We ran RPBE ΔSCF on r2SCAN+rVV10 geometries on a surface Co atom (bonded to 9 Co, and to Cl and Hf of the adsorbate; 0.1 Å above the adsorbate-free surface's top heavy atom; one of 2 alike) beside intact adsorbed HfCl4 on bare Co(0001) (coverage 1.19 per nm²) (remark: its lab check passed, but had no case like this; about the mean of a spin-split line) and found that its Co 2p3/2 binding energy shift relative to the substrate peak is -0.18 eV.